Computed values

compound, space group, method, alloy formation enthalpy from the R-3 parent compounds MgSnO3 and MgGeO3 [meV/atom]
Mg2SnGeO6, R3, r2SCAN, 12.21